Crystal, Symmetry, Case, Method, Ge-Sn bond length (most elongated bond of this type) under a shear strain of 0% [Å], Ge-Sn bond length (most elongated bond of this type) under a shear strain of 1.4% [Å], Ge-Sn bond length (most elongated bond of this type) under a shear strain of 3.5% [Å], Ge-Sn bond length (most elongated bond of this type) under a shear strain of 7% [Å], Ge-Sn bond length (most elongated bond of this type) under a shear strain of 10.5% [Å], Ge-Sn bond length (most elongated bond of this type) under a shear strain of 14% [Å]
germanium, #227, "ordered alloy with tin at a site fraction x = 1/8 on the germanium sublattice, electrically neutral P-43m cell of Ge7Sn, shear loading along [11-2] on (111), fully relaxed apart from the imposed shear", r2SCAN meta-GGA, 2.595, 2.598, 2.603, 2.611, 2.619, 2.628